First-principles data

compound, space group, case, functional, remark, result
polar orthorhombic HfO₂ (space group Pca2₁), -, (001) thin film under +1% biaxial strain, DFT (PBEsol), not checked against measurements, "average low-frequency dielectric constant at constant strain 23.4; low-frequency dielectric constant along the growth direction at constant strain 23.0; tr(ε∞)/3 5.13; εa at fixed strain (static, long axis) 20.7; clamped static relative permittivity along b 26.4; clamped static relative permittivity along the polar axis c 23.0"
regular Si-N bond near the interface of Si3N4 on Si(001), -, "0.5 Å into the Si from interface 1, total charge 0, reaction: Si-N + H2O → Si-OH + H-N", HSE06 hybrid DFT, one path at one site in one model; the start is hardly a minimum; not checked against measurements, initial-state energy relative to the isolated neutral site and gas-phase H₂O 0.89 eV
"La,Ta co-doped antipolar orthorhombic Pbca ZrO₂ with 6.25% La and 6.25% Ta on the cation sites", -, "fully relaxed, single Zr₂₈La₂Ta₂O₆₄ SQS", r2SCAN+rVV10, -, ECN(La) 6.9; average first-shell bond length of La 2.379 angstrom; ECN(Zr) 6.8; average first-shell bond length of Zr 2.151 angstrom; ECN(Ta) 6.8; average first-shell bond length of Ta 2.054 angstrom
"loss of one H atom from adsorbed CH₃NHC to the Ni(111) surface, leaving CH₃NC* and H*", -, -, harmonic transition-state theory on rev-vdW-DF2, this method missed its lab check on barriers, "lg(k_fwd/s⁻¹) at 200 °C 0.6; lg(k_fwd/s⁻¹) at 300 °C 2.7; lg(k_fwd/s⁻¹) at 400 °C 4.2; log10 kb (s⁻¹ per site, unit coverages) at 300 °C 1.5"
α-cristobalite SiO2(101) with 4.9 single silanols per nm², -, "Mo atom (in C12H31MoN4; bonded to 4 N, and to O of the surface) of the adsorbed product of the step O-H* + Mo(NtBu)2(NMe2)2 → O-Mo(NtBu)(NHtBu)(NMe2)2*, coverage 0.61 per nm²", r2SCAN+rVV10, the product may have lower forms, shortest Mo–N bond length 1.75 angstrom; longest Mo–N bond 2.03 angstrom; adsorbate–surface Mo–O bond length 2.05 angstrom; Δz above the uppermost heavy atom of the adsorbate-free surface 2.2 angstrom
gaseous HfCp2(OH), -, name: bis(cyclopentadienyl)(hydroxo)hafnium, ωB97M-V without VV10//ωB97X-D3(BJ), -, net dipole moment 1.29 D
amorphous In-Ga-Zn oxide (In:Ga:Zn = 1:2:1), -, "Zn atom (bonded to 3 O; 3.98 Å from the defect) at interstitial H (charge -1; as a hydroxyl; nearest metals Zn at 2.4 Å, Ga at 2.5 Å, Zn at 2.6 Å, Ga at 2.7 Å and Zn at 2.7 Å)", r2SCAN meta-GGA, "such values missed their lab check; a learned potential made the glass; it may ionize in a larger cell; metals trap two of the electrons, and in HSE06 such forms are almost never as stable as charge +1", electric quadrupole interaction constant C_Q(⁶⁷Zn) 50.8 MHz; asymmetry ηQ of the quadrupole coupling tensor 0.47
gaseous HfCl4(CO), -, name: carbonyltetrachlorohafnium, binary-encounter-Bethe (BEB) theory on Hartree-Fock orbitals with an ωB97M-V threshold, not checked against measurements; Hartree-Fock's electronic state may differ from DFT's, "rate coefficient for ionization by electron impact (Maxwell–Boltzmann distribution, k_BT_e = 2 eV) 2.1e-16 m³/s; rate coefficient for ionization by electron impact (Maxwell–Boltzmann distribution, k_BT_e = 3 eV) 2.4e-15 m³/s; rate coefficient for ionization by electron impact (Maxwell–Boltzmann distribution, k_BT_e = 5 eV) 1.9e-14 m³/s; rate coefficient for ionization by electron impact (Maxwell–Boltzmann distribution, k_BT_e = 10 eV) 1.1e-13 m³/s"
nickel monosilicide, Pnma, "freestanding (010) thin film (t = 0.67 nm), 4 atomic layers thick, top surface covered by an ordered hydrogen overlayer at 3.5 atoms nm⁻²", RPBE on rescaled r2SCAN geometries, this method missed its lab check on elements' work functions, average work function of the top and bottom surfaces 4.63 eV
CH₃N(CH₃)CHCN(CH₃)CH₃ on the (0001) surface of cobalt, -, -, rev-vdW-DF2, -, shortest N–Co bond length between adsorbate and surface 2.06 angstrom; shortest C–Co bond length between adsorbate and surface 1.93 angstrom; maximum C–N bond distance in the adsorbate 1.49 angstrom; d_C–C of the adsorbed species 1.42 angstrom
the reaction SiI3N(CH3)2* → N(CH3)2* + SiI3* on Si-terminated C49-TiSi2(021) (axes a < c < b), -, -, RPBE//rev-vdW-DF2, "only an estimate, as no saddle converged; the reactant is unbound in this method, so this means little", "intrinsic activation energy of the surface step, from the adsorbed reactant 1.37 eV"
alpha-arsenic triselenide, -, "Si at the As position (Si(As)), site 4e (3 × Se, mean bond length 2.42 Å)", r2SCAN+rVV10, -, number of unpaired electrons (q = +1) 0.0; number of unpaired electrons (q = 0) 1; number of unpaired electrons (q = -1) 0.0; Si local moment for q = 0 (PAW sphere) 0.22 Bohr magnetons
bare ruthenium(0001), -, "reaction Ru(tmm)(CO)3 → Ru(tmm)(CO)2* + CO* (Ru(tmm)(CO)3 = tricarbonyl(trimethylenemethane)ruthenium) at a full inhibitor layer of butanal (bound by butanal → C4H7O* + ½ H2; 3.8 per nm²), lateral cell area 1.57 nm², under 10 Pa of gas", transition-state theory on rev-vdW-DF2//r2SCAN+rVV10, "not checked against measurements; from a constrained structure, not a true saddle; the inhibitors move aside, over an unknown barrier; the top may be a constrained point on the way into the layer; with estimated vibrations", log10 of the rate constant from the adsorbed state in s⁻¹ at 250 °C -7.0
β-silicon nitride, -, "vacancy–vacancy defect pair (Va(N)–Va(Si)), N site, CN = 3 (Si), d_avg = 1.73 Å, M = 1 μB (q = 0), 0 μB (q = -1), metastable at q = -1", HISS, such values missed their lab check, "Franck–Condon energy EFC in final charge state 0, from the ground-state geometry of initial charge state -1 0.97 eV; Huang–Rhys factor in charge state 0, starting from the geometry of charge state -1 14; effective phonon energy at charge 0, 0/-1 configuration coordinate 61 meV; Franck–Condon energy EFC in final charge state -1, from the ground-state geometry of initial charge state 0 1.04 eV; Huang–Rhys factor in charge state -1, starting from the geometry of charge state 0 15; effective phonon energy at charge -1, 0/-1 configuration coordinate 64 meV"
the reaction AlHCl2* → AlCl2* + H* on Ir(111), -, -, harmonic transition-state theory on rev-vdW-DF2, this method missed its lab check on barriers; a bond is so stretched that an adsorbate may be little more than its pieces, lg(k_fwd/s⁻¹) at 200 °C 12.0; lg(k_fwd/s⁻¹) at 300 °C 12.2; lg(k_fwd/s⁻¹) at 400 °C 12.4
amorphous In-Zn oxide (In:Zn = 1:2), -, "O atom (bonded to 2 In and 2 Zn; 3.52 Å from the defect) at interstitial H (charge -1; as H on metal; nearest metals Zn at 1.7 Å, Zn at 1.8 Å, In at 2.1 Å, Zn at 3.1 Å and Zn at 3.7 Å)", r2SCAN meta-GGA, "not checked against measurements; a learned potential made the glass; usually not the lowest form at this charge; without the cell's charged background, about 0.2 eV higher per unit of positive charge; with the core hole its sign may differ", "O 1s binding energy shift in the initial-state approximation, relative to the O mean in the pristine film 0.10 eV; initial-state contribution to the O 1s binding energy shift, referenced to the same atom with no defect present -0.03 eV"
gas-phase dissociative electron attachment e⁻ + Hacac → CH3C(O)CHC(CH2)OH + H⁻, -, parent molecule: acetylacetone (enol), CCSD(T)//ωB97X-D3(BJ), not checked against measurements, 0 K thermochemical threshold energy 3.18 eV
amorphous indium gallium zinc oxide with an atomic ratio of In:Ga:Zn = 1:3:6, -, "Zn atom (bonded to 4 O; 3.90 Å from the defect) at an O vacancy holding one H (charge -1; as H on metal; the missing O was bonded to 1 In, 2 Ga and 1 Zn; nearest metals Ga at 1.7 Å, Ga at 1.7 Å, Zn at 1.9 Å, In at 2.6 Å and Ga at 3.2 Å)", LAK on r2SCAN geometries, "such values missed their lab check; a learned potential made the glass; metals trap two of the electrons, and in HSE06 such forms are almost never as stable as charge +1", electric quadrupole interaction constant C_Q(⁶⁷Zn) -29.1 MHz
two-atom system of uncharged Ne and Ti in free space, -, "lowest electronic state found, head-on collision, vs. center-of-mass energy", scalar-relativistic MP2, not checked against measurements, turning-point distance for a collision energy of 1000 eV 0.3975 angstrom; turning-point distance for a collision energy of 3000 eV 0.2441 angstrom
aluminum nitride, -, "Mg–vacancy defect pair (Mg(Al)–Va(N)), ground-state configuration in each charge state", DD-r2SCAN, not checked against measurements, "donor level (0/+) above Ev 1.97 eV; pressure coefficient of the (+1/0) charge transition level with respect to the valence band edge -24 meV/GPa; d(EC − ET)/dp, +1/0 level 68 meV/GPa"
zincblende Si₀.₅Ge₀.₅, F-43m, "vanadium in an interstitial position, alloy with ordered site occupancy, spin-only moment 4 μ_B at charge state +1, 3 μ_B at charge state 0, higher-energy metastable configuration at charge state 0", r2SCAN meta-GGA, a lower electronic state was found; such values missed their lab check, FWHM at 0 K of the luminescence from hole capture by a centre of charge 0 0.08 eV
amorphous indium gallium zinc oxide with an atomic ratio of In:Ga:Zn = 4:1:1, -, "In atom (neighbours O at 2.13, 2.13, 2.14 and 2.14 Å; H at 1.83 Å; nearest metal Zn at 3.16 Å; 1.83 Å from the defect) at interstitial H (charge -1; as H on metal; nearest metals In at 1.8 Å, Zn at 2.1 Å, In at 2.6 Å, Zn at 2.8 Å and In at 3.0 Å)", r2SCAN meta-GGA, "not checked against measurements; a learned potential made the glass; usually not the lowest form at this charge; without the cell's charged background, about 0.2 eV higher per unit of positive charge; with the core hole its sign may differ", "In 1s binding energy shift in the initial-state approximation, relative to the In mean in the pristine film 0.15 eV; initial-state contribution to the In 1s binding energy shift, referenced to the same atom with no defect present -0.24 eV"
clean (110) surface of molybdenum, -, "surface Mo atom (bonded to 10 Mo, and to Cl of the adsorbate; level with the adsorbate-free surface's top heavy atom; one of 8 alike) beside reacted MoCl5 (split into ClMo (on Mo) and 4 × Cl (on Mo)), coverage 0.89 × 10¹⁴ cm⁻²", RPBE ΔSCF on r2SCAN+rVV10 geometries, "its lab check passed, but had no case like this; other products may be lower", Mo 3d5/2 core-level binding energy relative to EF (calibrated against one experimental peak) 227.63 eV; XPS chemical shift of Mo 3d5/2 from the substrate component -0.27 eV
hydroxylated α-Al₂O₃(0001) (15.3 bridging OH/nm²), -, "band of the Mo-O stretch of O bonded to Al and Mo (one mode per cell) at the reacting site after the step O-H* + MoF6 → O-MoF5* + HF, cell covering 1.4 square nanometres", r2SCAN+rVV10, such values missed their lab check in r2SCAN+rVV10; the product may have lower forms, harmonic vibrational wavenumber ν̃ 873 cm^-1; harmonic wavenumber ν̃ of the deuterated analogue (D instead of H) 874 cm^-1
BaMg2Si2, I4/mmm, r2SCAN structure, r2SCAN meta-GGA, -, mean Fermi velocity vF 5.11 ×10⁵ m/s
gas-phase ion-pair formation e⁻ + SiCl2(NEtMe) → SiCl2⁻ + NEtMe⁺ (rearranged) + e⁻, -, -, r2SCAN-D4//ωB97X-D3(BJ), not checked against measurements, 0 K thermochemical threshold energy 6.33 eV
dissociative electron attachment to gas-phase AlCl(OH₂) yielding Cl⁻ and Al(OH₂), -, -, ωB97M-V//ωB97X-D3(BJ), not checked against measurements; a structure keeps a stray imaginary mode, 0 K thermochemical threshold energy 1.72 eV
organosilicate glass (SiCOH) with one methyl group to each Si (modelled as Si22C22O33H66), -, "reaction Si-CH3 + NH3 → Si-NH2 + CH4 of one molecule with one Si-CH3 bond, at one 1.84 Å bond picked for a low transition state, with the attacked Si bonded to 3 O and 1 C, and the leaving C to 3 H and 1 Si at angles of 111°, 111° and 112° to the bond", PBE0-D3(BJ) on r2SCAN+rVV10 geometries, the same calculation in r2SCAN+rVV10 missed its lab check on reaction energies; the glass is a bond-switching model, "reaction energy ΔE (from the isolated molecule and bare glass, byproduct released as gas, negative if favorable) -0.71 eV"
gas-phase reaction MoOCl4 + HF → MoOFCl3 + HCl, -, -, ωB97M-V//PBE0-D3(BJ), not checked against measurements; the barrier from the reactants' complex may be much higher, "ΔH^‡ at 298 K for one step, referenced to isolated reactants 23.8 kJ mol⁻¹; Δ‡G (one step, 298 K, 1 bar, from separated reactants) 66 kJ mol⁻¹; Δ‡G (one step, 500 K, 1 bar, from separated reactants) 95 kJ mol⁻¹; Δ‡G (one step, 700 K, 1 bar, from separated reactants) 124 kJ mol⁻¹"
amorphous indium gallium zinc oxide with an atomic ratio of In:Ga:Zn = 1:1:2, -, "Zn atom (bonded to 4 O; 3.29 Å from the defect) at an O vacancy holding two H (charge 0; as two H on metals; the missing O was bonded to 2 In and 2 Zn; nearest metals Zn at 2.1 Å, Zn at 2.2 Å, In at 2.2 Å, In at 2.5 Å and Zn at 3.5 Å)", r2SCAN meta-GGA, "such values missed their lab check; a learned potential made the glass; the sign means little, as η is near 1", electric quadrupole interaction constant C_Q(⁶⁷Zn) -31.3 MHz; asymmetry ηQ of the quadrupole coupling tensor 0.97
"Y-doped m-ZrO₂ (P21/c, 12.5% cation substitution, charge-compensating vacancies at 3.12% of O sites, dopants sequentially filling neighboring cation planes normal to the polar-phase b axis)", -, "σ = 0, Zr₂₈Y₄O₆₂ supercell", DFT (PBEsol), -, short lattice constant of the pseudocubic cell 5.177 angstrom; intermediate-length cell edge in the pseudocubic setting 5.230 angstrom; longest pseudocubic axis 5.307 angstrom
ZrTi₂Ni₉, R-3m, r2SCAN lattice parameters and atomic positions, r2SCAN + spin-orbit coupling, -, G/A (ballistic) across (0001) 0.211 ×10¹⁵ S/m²; G/A (ballistic) across (10-10) 0.132 ×10¹⁵ S/m²; G/A (ballistic) across (11-20) 0.128 ×10¹⁵ S/m²; G/A (ballistic) across (10-11) 0.138 ×10¹⁵ S/m²